Calculated properties

Calculations on the reaction HfI4 → HfI3* + I* at a full inhibitor layer of aniline (bound by aniline → C6H6N* + ½ H2; 2.7 per nm²) on clean (110) surface of tungsten (1.48 nm² cell) with r²SCAN+rVV10 (remark: not checked against measurements; a higher saddle may lie on the way) yield an apparent activation energy relative to the separated reactants of -0.91 eV, an activation energy Ea referenced to the adsorbed state of 0.14 eV and a ΔE‡ shift of the TS level by the inhibitor (inhibited − uninhibited, best site on each) of 4.28 eV.
Calculations on the reaction [C6H5O]* + Ru(tmm)(CO)3 → [C6H5O]Ru(tmm)(CO)2* + CO (Ru(tmm)(CO)3 = tricarbonyl(trimethylenemethane)ruthenium) at a full inhibitor layer of phenol (bound by phenol + OH* → C6H5O* + H2O; 4.1 per nm²) on amorphous SiO2 film surface with an areal OH density of 4.1/nm² (1.45 nm² cell) with ωB97M-V//r²SCAN+rVV10 (remark: not checked against measurements; from a constrained structure, not a true saddle; one patch of a glass that a learned potential made; the slab has a lower form) yield an apparent activation energy relative to the separated reactants of 3.83 eV and an activation energy Ea referenced to the adsorbed state of 4.48 eV.
With ωB97M-V//r²SCAN+rVV10, we obtain for the reaction HfCl4 → HfCl3* + Cl* at a full inhibitor layer of octylphosphonic acid (bound by OctPO3H2 + OH* → PC8H17O3* + H* + H2O; 5.0 per nm²) on amorphous HfO2 film surface with an areal OH density of 6.7/nm² (1.19 nm² cell) (remark: not checked against measurements; from a constrained structure, not a true saddle; one patch of a glass that a learned potential made; the reference layer relaxed to a lower form) an apparent activation energy relative to the separated reactants of 2.28 eV, an activation energy Ea referenced to the adsorbed state of 2.69 eV and a ΔE‡ shift of the TS level by the inhibitor (inhibited − uninhibited, best site on each) of 4.83 eV.
With r²SCAN+rVV10, we obtain for the reaction Si-H* + Ru(tmm)(CO)3 → Si-Ru(CO)3(tmm·H)* (Ru(tmm)(CO)3 = tricarbonyl(trimethylenemethane)ruthenium) at a full inhibitor layer of (dimethylamino)trimethylsilane (bound by SiMe3(NMe2) + H* → SiC3H9* + C2H7N; 3.4 per nm²) on 2×1 reconstruction of Si(100) with one OH and one H coadsorbed on each dimer and OH at the same end of every dimer in a row (1.18 nm² cell) (remark: not checked against measurements; a surface atom is drawn up, over an unknown barrier; an electron may have moved between the precursor and the surface; from a constrained structure, not a true saddle; its electronic state is in doubt; other bonds change too) an apparent activation energy relative to the separated reactants of 6.01 eV, an activation energy Ea referenced to the adsorbed state of 6.41 eV and a ΔE‡ shift of the TS level by the inhibitor (inhibited − uninhibited, best site on each) of 4.92 eV.
Calculations on the reaction Ta(NMe2)5 → Ta(NMe2)4* + NMe2* (Ta(NMe2)5 = pentakis(dimethylamido)tantalum) at a full inhibitor layer of bis(dimethylamino)dimethylsilane (bound by SiMe2(NMe2)2 → SiC6H17N2* + ½ H2; 1.9 per nm²), less one molecule per cell, on clean (0001) surface of ruthenium (1.57 nm² cell) with rev-vdW-DF2//r²SCAN+rVV10 (remark: not checked against measurements; the inhibitors move aside, over an unknown barrier; the top may be a constrained point on the way into the layer) yield an apparent activation energy relative to the separated reactants of 0.73 eV and a ΔE‡ shift of the TS level by the inhibitor (inhibited − uninhibited, best site on each) of 2.32 eV.
Calculations on the reaction O-H* + MoO2Cl2 → O-MoO2Cl* + HCl at a full inhibitor layer of butylsilane (bound by SiH3(nBu) + H* → SiC4H11* + H2; 2.7 per nm²) on amorphous Al2O3 with 7.2 OH per nm² (1.11 nm² cell) with optB88-vdW//r²SCAN+rVV10 (remark: not checked against measurements; one patch of a glass that a learned potential made; the slab has a lower form) yield an apparent activation energy relative to the separated reactants of -0.44 eV, an activation energy Ea referenced to the adsorbed state of 0.39 eV, an energy of the adsorbed products relative to the separated reactants of -0.78 eV and a ΔEr for non-interacting reactants going to non-interacting products of -0.34 eV.
Calculations on the reaction Ru(acac)3 → Ru(acac)2* + acac* (Ru(acac)3 = tris(acetylacetonato)ruthenium) on bare Cu(111) (1.48 nm² cell) with RPBE//r²SCAN+rVV10 (remark: r2SCAN+rVV10 missed its lab check on barriers; the saddle may be that of another motion) yield an apparent activation energy relative to the separated reactants of 3.20 eV.
With rev-vdW-DF2//r²SCAN+rVV10, we obtain for the reaction SiMe2(nOct)(NMe2) → SiMe2(nOct)* + NMe2* (SiMe2(nOct)(NMe2) = (dimethylamino)dimethyl(octyl)silane) on bare TiN(100) (1.78 nm² cell) (remark: r2SCAN+rVV10 missed its lab check on barriers) an apparent activation energy relative to the separated reactants of -0.04 eV.